{"compound": "α-cristobalite SiO₂(101) surface with 4.9 single silanols/nm²", "system": "etch step (*O)3SiF + H2O(g) → (*O)2SiF(OH) + *OH (H2O breaking the Si-O back bond; biaxially strained by +2%), 1.70 nm² supercell", "method": "RPBE//r²SCAN+rVV10", "remark": "not checked against measurements", "adsorption energy before reaction (negative if bound) [eV]": -0.34, "reaction energy (from the separated reactants to the product) [eV]": 0.88, "reaction energy (from the separated reactants to the product, at the best site found) [eV]": 0.28}